{"formula": "dried amorphous SiO2, with strained, exposed Si and 1.4 free OH per nm²", "case": "Cl atom (bonded to Hf; one of 4 alike) of intact adsorbed HfCl4, coverage 0.69 per nm²", "xc": "HSE06 ΔSCF on r²SCAN+rVV10 geometries", "remark": "its lab check passed, but had no case like this; one small patch, and a learned potential made the glass; the surface is metastable, as it has a lower form; at best metastable, as a reacted form is lower", "core-level Cl 2p3/2 binding energy (from the vacuum level of the adsorbate-free surface, calibrated to one measured line) [eV]": 204.99}
{"formula": "Si(100)-(2×1) with two F atoms per dimer, one at each end", "case": "Cl atom (bonded to Hf; one of 4 alike) of intact adsorbed HfCl4, adsorbate coverage of 0.85 per nm²", "xc": "HSE06 ΔSCF on r²SCAN+rVV10 geometries", "remark": "its lab check passed, but had no case like this; at best metastable, as a reacted form is lower", "core-level Cl 2p3/2 binding energy (from the vacuum level of the adsorbate-free surface, calibrated to one measured line) [eV]": 205.03}
{"formula": "clean Ru(0001)", "case": "Cl atom (bonded to 3 Ru of the surface; one of 2 alike) of reacted SOCl2 (split into OS (on Ru) and 2 × Cl (on Ru)), adsorbate coverage of 0.99 per nm²", "xc": "r²SCAN ΔSCF on r²SCAN+rVV10 geometries", "remark": "other products may be lower", "core-level Cl 2p3/2 binding energy (from the Fermi level, calibrated to one measured line) [eV]": 198.81}
{"formula": "clean Mo(110)", "case": "Cl atom (in Cl2Mo; bonded to Mo, and to 2 Mo of the surface) of the adsorbed product of the step MoCl3* → MoCl2* + Cl* (earlier: MoCl5 dissociates at its bond to Cl, then the fragment gives Cl to the face), adsorbate coverage of 0.89 per nm²", "xc": "RPBE ΔSCF on r²SCAN+rVV10 geometries", "remark": "its lab check passed, but had no case like this; the product may have lower forms", "core-level Cl 2p3/2 binding energy (from the Fermi level, calibrated to one measured line) [eV]": 199.53}
{"formula": "amorphous Al2O3 with 7.2 OH per nm²", "case": "Cl atom (in Cl2HSi; bonded to Si; one of 2 alike) of reacted SiHCl3 (split into Cl2H2OSi (with OH from the slab, with no bond to the surface) and Cl (on Al)), coverage 0.90 per nm²", "xc": "HSE06 ΔSCF on r²SCAN+rVV10 geometries", "remark": "its lab check passed, but had no case like this; one small patch, and a learned potential made the glass; the surface is metastable, as it has a lower form; other products may be lower", "core-level Cl 2p3/2 binding energy (from the vacuum level of the adsorbate-free surface, calibrated to one measured line) [eV]": 205.19}
{"formula": "Ir(111), with a quarter layer of O in fcc hollows (2×2)", "case": "Cl atom (bonded to Si, and to Ir of the surface) of intact adsorbed Si2Cl6, coverage 0.98 per nm²", "xc": "RPBE ΔSCF on r²SCAN+rVV10 geometries", "remark": "its lab check passed, but had no case like this; at best metastable, as a reacted form is lower", "core-level Cl 2p3/2 binding energy (from the Fermi level, calibrated to one measured line) [eV]": 199.58}